DFT results

reaction 2 RuH2(PF3)4(g) + 3 SiHCl3(g) + H2(g) → Ru2Si3(s) + 8 PF3(g) + 9 HCl(g); CCSD(T) with measured sublimation enthalpies and rev-vdW-DF2's formation energy of the solid; reaction enthalpy ΔH at T = 298 K 7.93 eV
reaction Ru(acac)2(CO)2(g) + 2 SiH4(g) → Ru(s) + 2 SiH3OC(CH3)(CHC(CH3)(O))(g) + 1/4 Hacac(g) + 3/4 CO2(g), Hacac: acetylacetone (enol), acac: acetylacetonate; ωB97M-V with measured sublimation enthalpies (remark: this method missed its lab check); reaction enthalpy ΔH at T = 298 K -1.75 eV
reaction 1/2 [RhCl(CO)2]2(g) → Rh(s) + 1/2 Cl2(g) + 2 CO(g); CCSD(T) with measured sublimation enthalpies; reaction enthalpy ΔH at T = 298 K 1.85 eV
the reaction 3 Mo(C6H6)2(g) + SiH4(g) → Mo3Si(s) + 6 C6H6(g) + 2 H2(g); ωB97M(2) with measured sublimation enthalpies and rev-vdW-DF2's formation energy of the solid (remark: the same calculation in ωB97M-V missed its lab check); reaction enthalpy ΔH at T = 298 K -5.27 eV